Simulation summary

r2SCAN+rVV10 predicts that P63mc GaN(10-10) on R-3m B(01-12) has a W_sep of 2.85 J/m2, a shortest distance across the interface of 1.48 angstrom and an interfacial dipole shift of -0.75 eV.
r2SCAN+rVV10 predicts that V₃Sb(110) [Pm-3n] with a Nb(110) [Im-3m] overlayer has a W_sep of 4.63 J/m2, a shortest distance across the interface of 2.32 angstrom and an interfacial contact potential of 0.89 eV.
r2SCAN+rVV10 predicts that Ta₂O₅(100) [C2/c] with a ZrW₂(111) [Fd-3m] overlayer (remark: this method failed a lab check: work of separation) has a W_sep of 2.86 J/m2.
r2SCAN+rVV10 predicts that InVO₄(010) [Cmcm] with a Hf(0001) [P6₃/mmc] overlayer (remark: this method failed a lab check: work of separation) has a W_sep of 4.21 J/m2.